crystal; symmetry; system; method; remark; result
costibite CoSbS; Pmn21; neutral S-on-Co antisite, 24-atom cell; PBE; -; density of states within about 0.4 eV of the Fermi energy 0.295 states/eV per atom
Cr3Fe2; C2/m; (100) surface, 17.1 Å film; PBE; doubtful; work function Φ 4.03 eV
MgGa2GeN4; I-4; -; r2SCAN; -; "computed largest gap near E_F 2.436 eV; computed energy of the lowest unoccupied state relative to the highest occupied state 2.436 eV"
alpha-tin(II) oxide; -; tin-site antimony, doped with 12.5% antimony and biaxially strained by +0.5% in the (001) plane; PBE+D3(BJ); -; "a 3.857 Å; c-axis length 4.597 Å; average bond length at the dopant site (4 nearest neighbors) 2.143 Å; relative change in volume per atom -2.620 %"
HfWCN; #156; neutral vacancy on the carbon sublattice, periodic cell with 36 atoms; PBE; -; density of states within about 0.4 eV of the Fermi energy 0.402 states/eV per atom
PtPd5Si3; #38; -; PBE; -; computed energy gap 0.00 eV
AlInGa2Zn2O8; #12; -; PBEsol; -; "average ε_∞ 4.155; directionally averaged long-wavelength refractive index 2.038"
strontium cerium oxide (SrCeO3); #156; (11-20) face, 9.6 Å slab; PBE; -; conduction band minimum below the vacuum level 2.42 eV
MnRhP4; #10; -; MACE-MPA-0 (machine-learned potential); -; formation energy from the elements -0.57 eV/atom
(11-20) In2Al3AsSb4 surface; #160; 4.4 Å slab; PBE; -; "nearest-neighbor distance averaged over all atoms 2.630 Å; film thickness (nucleus to nucleus) 3.171 Å; shortest interatomic contact 2.432 Å"
GaAlAsBi; #160; -; PET-OMAD-S (machine-learned potential); -; elastic tensor component C44 22.70 GPa
(010) ordered Sn0.5Si0.5O2 surface; #14; 9.1 Å slab; HSE06@PBE; -; VBM depth below vacuum 9.19 eV